According to LAK, monoclinic Hf4Ti2PdSb [Pm, #6] has a D(E) averaged from about 0.4 eV below to about 0.4 eV above EF of 0.923 states/eV per atom.

At the r2SCAN level, neutral Au_Sn (site 4 of 4) in trigonal Au3Cu5Sn8 [P-3m1, #164] (48-atom cell) shows a D(E) averaged from about 0.4 eV below to about 0.4 eV above EF of 0.327 states/eV per atom.

At the optB88-vdW level, Cl_B in cubic YB6 [Pm-3m, #221] (1 in 24) shows a D(E) averaged from about 0.4 eV below to about 0.4 eV above EF of 0.141 states/eV per atom.

At the HSEsol level, Sn_In in tetragonal Ti6In2N [P4/mmm, #123] (1 in 8) shows a D(E) averaged from about 0.4 eV below to about 0.4 eV above EF of 0.788 states/eV per atom.

According to vdW-DF3-opt2, Sn_Te in 1T-TiTe2 (1 in 18) has a D(E) averaged from about 0.4 eV below to about 0.4 eV above EF of 0.601 states/eV per atom.

At the r²SCAN+rVV10+SOC level, neutral Sn_Ge in monoclinic In2SnGeTe4 [P2/m, #10] (32-atom cell) shows a D(E) averaged from about 0.4 eV below to about 0.4 eV above EF of 0.383 states/eV per atom.

At the rev-vdW-DF2 level, D019 WIr3 [P6_3/mmc, #194] shows a D(E) averaged from about 0.4 eV below to about 0.4 eV above EF of 0.545 states/eV per atom.

At the PBEsol level, Co substituting for Fe in Ru2FeAl [R-3m] (1 in 8) shows a D(E) averaged from about 0.4 eV below to about 0.4 eV above EF of 0.787 states/eV per atom, a spin polarisation of the electronic states near the Fermi level of 7.58 %, a net magnetic moment of the simulation cell (spin only) of 2.679 μ_B and a maximum spin magnetic moment on a single atom of 2.738 μ_B.